- Ni2ScSb [Fm-3m, No. 225]: DFT-PBEsol electronic density of states near the Fermi level (within about 0.2 eV) 0.478 states/eV per atom, average band velocity magnitude at EF 3.699 10⁵ m/s